Calculated properties

Formula & Symmetry & Theory & Remark & Result \\
\hline
Ti4PbSiC2 & P-6m2, No. 187 & HSE12s & - & bulk modulus 164 GPa \\
PtTiGeSi & P4mm & r2SCAN+rVV10 & - & density of states within about 0.2 eV of the Fermi level 0.652 states/eV per atom; mean Fermi velocity 4.398 10⁵ m/s \\
Sr2SiPtO6 & I4/m, No. 87 & SevenNet-l3i5+D3(BJ) (machine-learned potential) & - & bulk modulus 183 GPa \\
Mg5Sn2 & C2/m, No. 12 & GAM & doubtful & density of states within about 0.2 eV of the Fermi level 0.424 states/eV per atom \\